DFT results

[DFT-HSE06] GeSi₃ in P4̄m2, No. 115, S-on-Ge substitution (SGe), ordered alloy: minimum S–Si interatomic distance in charge state 0 = 2.38 Å, magnitude of the S displacement from its lattice site for defect charge 0 = 0.03 Å